[rVV10] C2H7ClN4O4Se (space group P-1): isotropic shear modulus μ (Hill approximation) = 6.53 GPa, Young's modulus (Voigt–Reuss–Hill average) = 17.44 GPa, Poisson's ratio νH in the Hill approximation = 0.335
[PBEsol] Na9NTe3 (space group Pm-3m): isotropic shear modulus μ (Hill approximation) = 14.46 GPa, Young's modulus (Voigt–Reuss–Hill average) = 36.28 GPa, elastic constant C11 = 40.68 GPa, elastic constant C12 = 16.62 GPa, elastic constant C44 = 16.34 GPa
[PET-OMat-S (machine-learned potential)] Sr₂HfNiO₆ (space group P4/mmm): isotropic shear modulus μ (Hill approximation) = 75.11 GPa, Young's modulus (Voigt–Reuss–Hill average) = 189.7 GPa, elastic constant C11 = 279.4 GPa, elastic constant C12 = 72.25 GPa, elastic constant C13 = 56.46 GPa, elastic constant C33 = 269.8 GPa
[SevenNet-l3i5 (machine-learned potential)] IrFeBi₂O₈ (space group Cmmm): isotropic shear modulus μ (Hill approximation) = 51.72 GPa, Young's modulus (Voigt–Reuss–Hill average) = 137.2 GPa, Poisson's ratio νH in the Hill approximation = 0.326, isotropic aggregate VP = 4.957 km s⁻¹, isotropic aggregate VS = 2.518 km s⁻¹, ΘD (elastic) = 353.1 K
[SevenNet-l3i5 (machine-learned potential)] LuAuO₂ (space group R-3m): isotropic shear modulus μ (Hill approximation) = 28.45 GPa, Young's modulus (Voigt–Reuss–Hill average) = 79.16 GPa, elastic constant C11 = 165.1 GPa, elastic constant C12 = 70.84 GPa, elastic constant C13 = 100.3 GPa, elastic constant C33 = 263.1 GPa
[PET-MAD-S 1.6+D3(BJ) (machine-learned potential)] In₂Al₅Sb₆As (space group R3m): isotropic shear modulus μ (Hill approximation) = 25.12 GPa, Young's modulus (Voigt–Reuss–Hill average) = 64.86 GPa, elastic constant C11 = 88.75 GPa, elastic constant C12 = 34.61 GPa, elastic constant C13 = 29.19 GPa, elastic constant C33 = 101.5 GPa
[SevenNet-l3i5 (machine-learned potential)] SrScIr₂Ga₂ (space group P-3m1): isotropic shear modulus μ (Hill approximation) = 24.86 GPa, Young's modulus (Voigt–Reuss–Hill average) = 67.35 GPa, elastic constant C11 = 135.9 GPa, elastic constant C12 = 78.47 GPa, elastic constant C13 = 48.15 GPa, elastic constant C33 = 96.76 GPa
[PET-OMAD-S (machine-learned potential)] CdGaBiTe (space group R3m): isotropic shear modulus μ (Hill approximation) = 16.36 GPa, Young's modulus (Voigt–Reuss–Hill average) = 43.21 GPa, elastic constant C11 = 64.61 GPa, elastic constant C12 = 28.45 GPa, elastic constant C13 = 25.72 GPa, elastic constant C33 = 73.25 GPa
[SevenNet-l3i5+D3(BJ) (machine-learned potential)] InSnSe (space group R-3m): isotropic shear modulus μ (Hill approximation) = 10.71 GPa, Young's modulus (Voigt–Reuss–Hill average) = 28.88 GPa, elastic constant C11 = 53.00 GPa, elastic constant C12 = 29.64 GPa, elastic constant C13 = 19.58 GPa, elastic constant C33 = 45.36 GPa
[r2SCAN] ZrMnRhGe (space group F-43m), on the lattice of TiMnRhGe: isotropic shear modulus μ (Hill approximation) = 129.1 GPa, Young's modulus (Voigt–Reuss–Hill average) = 340.8 GPa, elastic constant C11 = 489.4 GPa, elastic constant C12 = 228.7 GPa, elastic constant C44 = 128.2 GPa
[PBEsol] Pb₆SnO₈ (space group Fm-3m): isotropic shear modulus μ (Hill approximation) = 40.79 GPa, Young's modulus (Voigt–Reuss–Hill average) = 107.0 GPa, elastic constant C11 = 164.8 GPa, elastic constant C12 = 59.39 GPa, elastic constant C44 = 34.33 GPa, Poisson's ratio νH in the Hill approximation = 0.311
[MEAM (force field)] Cr₅Mn (space group Cmmm): isotropic shear modulus μ (Hill approximation) = 89.22 GPa, Young's modulus (Voigt–Reuss–Hill average) = 230.3 GPa, Poisson's ratio νH in the Hill approximation = 0.291, isotropic aggregate VP = 6.473 km s⁻¹, isotropic aggregate VS = 3.515 km s⁻¹, ΘD (elastic) = 509.0 K
[MACE-MPA-0 (machine-learned potential)] MoCo₄Pt (space group F-43m): isotropic shear modulus μ (Hill approximation) = 103.2 GPa, Young's modulus (Voigt–Reuss–Hill average) = 267.5 GPa, elastic constant C11 = 344.9 GPa, elastic constant C12 = 156.5 GPa, elastic constant C44 = 109.6 GPa, Poisson's ratio νH in the Hill approximation = 0.297
[MACE-MPA-0 (machine-learned potential)] CsNaOsO₄ (space group I-4): isotropic shear modulus μ (Hill approximation) = 4.66 GPa, Young's modulus (Voigt–Reuss–Hill average) = 12.78 GPa, elastic constant C11 = 32.70 GPa, elastic constant C12 = 9.45 GPa, elastic constant C13 = 11.38 GPa, elastic constant C33 = 21.96 GPa
[PBEsol] InAlSbAs (space group P3m1): isotropic shear modulus μ (Hill approximation) = 26.35 GPa, Young's modulus (Voigt–Reuss–Hill average) = 68.04 GPa, elastic constant C11 = 92.75 GPa, elastic constant C12 = 39.52 GPa, elastic constant C13 = 28.29 GPa, elastic constant C33 = 110.6 GPa
[SevenNet-0 (machine-learned potential)] Sr₂BiI (space group Imma): isotropic shear modulus μ (Hill approximation) = 11.47 GPa, Young's modulus (Voigt–Reuss–Hill average) = 30.76 GPa, maximum phonon frequency at Γ (simulation cell) = 124.4 cm-1, configurational energy (R-3m ordering taken as zero) = 21.46 meV atom⁻¹, Poisson's ratio νH in the Hill approximation = 0.341, isotropic aggregate VP = 2.974 km s⁻¹
[SevenNet-0 (machine-learned potential)] AlTi4W5 (space group P4/mmm) (remark: doubtful: it relaxed to a cell whose proportions differ from the given one's by over 8%): isotropic shear modulus μ (Hill approximation) = 45.13 GPa, Young's modulus (Voigt–Reuss–Hill average) = 125.9 GPa, elastic constant C11 = 259.9 GPa, elastic constant C12 = 169.0 GPa, elastic constant C13 = 168.7 GPa, elastic constant C33 = 256.7 GPa
[PET-OMAD-S (machine-learned potential)] Ga7PAs2Sb4 (space group R3m): isotropic shear modulus μ (Hill approximation) = 29.52 GPa, Young's modulus (Voigt–Reuss–Hill average) = 75.04 GPa, elastic constant C11 = 97.87 GPa, elastic constant C12 = 34.82 GPa, elastic constant C13 = 28.93 GPa, elastic constant C33 = 110.5 GPa
[MACE-MPA-0 (machine-learned potential)] Y₂MnRu₂ (space group Immm): isotropic shear modulus μ (Hill approximation) = 36.13 GPa, Young's modulus (Voigt–Reuss–Hill average) = 96.60 GPa, Poisson's ratio νH in the Hill approximation = 0.337, isotropic aggregate VP = 4.532 km s⁻¹, isotropic aggregate VS = 2.249 km s⁻¹, ΘD (elastic) = 275.9 K
[SevenNet-l3i5 (machine-learned potential)] TiNi₄S₄ (space group I-42m): isotropic shear modulus μ (Hill approximation) = 21.08 GPa, Young's modulus (Voigt–Reuss–Hill average) = 58.58 GPa, elastic constant C11 = 105.0 GPa, elastic constant C12 = 69.36 GPa, elastic constant C13 = 81.23 GPa, elastic constant C33 = 132.0 GPa
[MACE-MPA-0 (machine-learned potential)] AgPSe₂ (space group R-3m): isotropic shear modulus μ (Hill approximation) = 20.12 GPa, Young's modulus (Voigt–Reuss–Hill average) = 54.27 GPa, elastic constant C11 = 97.73 GPa, elastic constant C12 = 41.54 GPa, elastic constant C13 = 46.21 GPa, elastic constant C33 = 77.14 GPa
[PET-OMat-S (machine-learned potential)] Zr₄Cd (space group C2/m): isotropic shear modulus μ (Hill approximation) = 27.19 GPa, Young's modulus (Voigt–Reuss–Hill average) = 73.21 GPa, Poisson's ratio νH in the Hill approximation = 0.346, isotropic aggregate VP = 4.084 km s⁻¹, isotropic aggregate VS = 1.982 km s⁻¹, ΘD (elastic) = 233.5 K
[MACE-MPA-0 (machine-learned potential)] Cr₂TiZr₂N₅ (space group R3m): isotropic shear modulus μ (Hill approximation) = 109.8 GPa, Young's modulus (Voigt–Reuss–Hill average) = 284.2 GPa, elastic constant C11 = 371.2 GPa, elastic constant C12 = 155.8 GPa, elastic constant C13 = 166.0 GPa, elastic constant C33 = 360.2 GPa
[PBEsol] SiSn (space group P6₃mc): isotropic shear modulus μ (Hill approximation) = 38.38 GPa, Young's modulus (Voigt–Reuss–Hill average) = 95.43 GPa, elastic constant C11 = 118.2 GPa, elastic constant C12 = 38.87 GPa, elastic constant C13 = 28.04 GPa